Computed values

Task: estimate the binary-encounter-Bethe (BEB) theory on Hartree-Fock orbitals with an ωB97M-V threshold result for gaseous ZnCpEt (name: (cyclopentadienyl)(ethyl)zinc) (remark: this method missed its lab check).
Answer: peak electron-impact total ionization cross section (TICS) 18.9 Å²

Q: What does optB86b-vdW on r2SCAN geometries give for vacancy-mediated migration of nickel in orthorhombic RhSi (rhodium silicide) (Pnma) (Si-site species + V_Si pair, cell setting with b < a < c) (remark: not checked against measurements)?
A: The binding energy of the solute–vacancy pair (positive values mean binding) is 0.17 eV.